Simulation summary

| crystal | system | theory | remark | mean solute segregation energy relative to the most stable bulk Cu site (negative for binding) [eV] |
|---|---|---|---|---|
| O at the asymmetric 35.4° grain boundary (1 -4 1)/(-11 -4 5) (Σ27) in fcc Cu | lowest-energy configuration from the search, coverage 2.46 nm⁻² | RPBE | not checked against measurements; the solute changed the boundary's structure; includes a gain of the host's own | -1.16 |